Calculated properties

r²SCAN+rVV10 predicts that (0001)-oriented wurtzite AlN between shorted (111)-oriented copper electrodes (monodomain ferroelectric 8 cation layers thick, fcc Cu strained to be commensurate with it, sharp interfaces, layers indexed from the interface where P points into the film) (remark: not checked against measurements) has a layer-projected DOS at the Fermi energy, cation layer 1 of 0.0023 per eV per cation, a layer-projected DOS at the Fermi energy, cation layer 2 of 0.00058 per eV per cation, a layer-projected DOS at the Fermi energy, cation layer 3 of 6.2e-05 per eV per cation, a layer-projected DOS at the Fermi energy, cation layer 4 of 1.4e-05 per eV per cation, a layer-projected DOS at the Fermi energy, cation layer 5 of 6e-05 per eV per cation and a layer-projected DOS at the Fermi energy, cation layer 6 of 0.00055 per eV per cation.

RPBE on r²SCAN+rVV10 geometries predicts that a single Co atom on unsupported pristine trigonal-prismatic (1H) monolayer WSe2 at 6% equibiaxial tensile strain (remark: the same calculation in r2SCAN+rVV10 missed its lab check; may not be converged) has a saddle-point energy for passing through, measured from the free-atom limit of -1.40 eV.

r²SCAN+rVV10 gives the reaction Hf(NMe2)4 → C8H23HfN4* + H* (by C-H scission; Hf(NMe2)4 = tetrakis(dimethylamido)hafnium) at a full inhibitor layer of butyl(dimethylamino)dimethylsilane (bound by SiMe2(nBu)(NMe2) → SiC8H20N* + ½ H2; 2.0 per nm²) on bare W(110) slab (surface cell area 1.48 nm²) (remark: not checked against measurements; the inhibitors move aside, over an unknown barrier) a ΔE_r for forming the adsorbed products from the non-interacting reactants of -0.05 eV.

RPBE//r²SCAN+rVV10 gives the etch step *AlF3 + HF(g) → *AlF3-F + H (on 1 O) (HF splitting its H-F bond) on fluorinated α-Al2O3(1-102), with 8.2 terminal F and 8.2 bridging F per nm² (cell area 1.22 nm²) (remark: not checked against measurements; a higher saddle may lie on the way; a lower path may exist; a surface atom is also pulled from its site; other bonds change too; the product isn't quite the equation's; the saddle covers only a later part of the step; the saddle covers only part of the step; the surface is metastable, as it has a lower form) a backward activation energy E_a,b of 2.85 eV.

PBE0-D3(BJ) gives gaseous Ca(nacnac)2 (nacnac: N,N'-dimethyl-2,4-pentanediiminato) a molecular dipole moment of 0.01 D, an energy of the highest occupied molecular orbital of -4.98 eV, a calculated E_gap (HOMO-LUMO) of 4.46 eV, a zero-point correction of 1010.2 kJ mol⁻¹, a standard molar entropy at 298 K of 680 J/(mol K) and a harmonic wavenumber of the most intense infrared absorption of 1544 cm^-1.

r2SCAN predicts that the S-vacancy pair (S_N–V_N) in GaN (charge 0, atom: N with 4 Ga at 1.90 to 1.99 Å, 3.4 Å from the defect) has a QTAIM atomic charge of N in the ground state of -1.62 e and a N Bader charge variation ΔQ with respect to the perfect lattice of -0.01 e.

RPBE//rev-vdW-DF2 predicts that the dissociation of adsorbed Si2Cl6 into adsorbed SiCl2SiCl3 and Cl on the Ni/Si-terminated NiSi(111) surface (remark: not checked against measurements) has an energy change of the surface reaction, each species adsorbed on its own of -1.28 eV.

r²SCAN+rVV10 gives the anatase polymorph of TiO2 with 1 O-site vacancy and substitution of 2 Ti by Dy per 8 formula units (most stable configuration found, fully relaxed cell, P1 symmetry) (remark: not checked against measurements; the anatase cell is probably only metastable; the anatase cell is partly reconstructed) a smallest of the lattice parameters a, b and c of 3.589 angstrom, a second-longest lattice constant of 3.762 angstrom, a largest unit cell length of 10.633 angstrom, a cell volume divided by the number of formula units of 35.74 Å^3 and a maximum ionic displacement relative to the ideal sites of 1.55 angstrom.